Formula	Space group	System	Theory	Average Sc 2p3/2 core-electron binding energy (CEBE) in the core-hole approach [eV]	Maximum Sc 2p3/2 BE difference between sites [eV]
CsScTe2	R-3m	element: Sc	r2SCAN, with a core hole	399.95	0.00